When an O atom (in a molecule with no bond to the surface; bonded to C; accepting 2 H bonds from O) of intact adsorbed butanal on α-cristobalite SiO2(101) with 4.9 single silanols per nm² (coverage 0.61 per nm²) is calculated with PBEsol ΔSCF on r2SCAN+rVV10 geometries (remark: its lab check passed, but had no case like this; at best metastable, as a reacted form is lower), the EB(O 1s) (adsorbate-free surface E_vac = 0, calibrated to one experimental line) is 538.79 eV and the O 1s chemical shift referenced to the substrate's own O 1s line is 0.85 eV.